Computed values

* AgSrSeBr (R-3m): r²SCAN+rVV10 electron DOS effective mass 0.33 mₑ, effective DOS Nc (T = 300 K) 4.8e+18 cm⁻³, CB1–CB2 separation 0.83 eV, effective mass of holes 2.3 mₑ, DOS effective mass m*_DOS (holes) 4.0 mₑ, effective DOS Nv (T = 300 K) 2e+20 cm⁻³
* Li2CuTaS4 (Pmn21): r2SCAN meta-GGA electron DOS effective mass 2.5 mₑ, effective DOS Nc (T = 300 K) 9.8e+19 cm⁻³, CB1–CB2 separation 0.00 eV, effective mass of holes 6.4 mₑ, DOS effective mass m*_DOS (holes) 9.5 mₑ, effective DOS Nv (T = 300 K) 7.3e+20 cm⁻³
* In2CrF8 (C2/m): r²SCAN+U electron DOS effective mass 0.33 mₑ, effective DOS Nc (T = 300 K) 4.7e+18 cm⁻³, energy offset of the next same-spin conduction band 1.87 eV, spin splitting between the conduction band edges 0.17 eV, effective mass of holes 3.6 mₑ, DOS effective mass m*_DOS (holes) 5.4 mₑ
* C12H15N7O2 (P21/m): r²SCAN+rVV10 electron DOS effective mass 9.2 mₑ, effective DOS Nc (T = 300 K) 6.9e+20 cm⁻³, CB1–CB2 separation 0.00 eV, effective mass of holes 6.0 mₑ, DOS effective mass m*_DOS (holes) 5.5 mₑ, effective DOS Nv (T = 300 K) 3.3e+20 cm⁻³
* V4NiCuO12 (C2): r²SCAN+U electron DOS effective mass 4.5 mₑ, effective DOS Nc (T = 300 K) 2.4e+20 cm⁻³, energy offset of the next same-spin conduction band 1.15 eV, spin splitting between the conduction band edges 1.20 eV, effective mass of holes 30 mₑ, DOS effective mass m*_DOS (holes) 8.5 mₑ
* RbAgTiCl6 (P312): r²SCAN+rVV10 electron DOS effective mass 5.6 mₑ, effective DOS Nc (T = 300 K) 3.4e+20 cm⁻³, CB1–CB2 separation 0.09 eV, effective mass of holes 10 mₑ, DOS effective mass m*_DOS (holes) 12 mₑ, effective DOS Nv (T = 300 K) 9.8e+20 cm⁻³
* NiAgF3 (Pnma): r²SCAN+U electron DOS effective mass 0.46 mₑ, effective DOS Nc (T = 300 K) 7.9e+18 cm⁻³, energy offset of the next same-spin conduction band 1.61 eV, effective mass of holes 22 mₑ, DOS effective mass m*_DOS (holes) 15 mₑ, effective DOS Nv (T = 300 K) 1.5e+21 cm⁻³
* Na2PbHfCl8 (P2/m): r²SCAN+rVV10 electron DOS effective mass 5.6 mₑ, effective DOS Nc (T = 300 K) 3.3e+20 cm⁻³, CB1–CB2 separation 0.17 eV, effective mass of holes 0.80 mₑ, DOS effective mass m*_DOS (holes) 2.5 mₑ, effective DOS Nv (T = 300 K) 9.9e+19 cm⁻³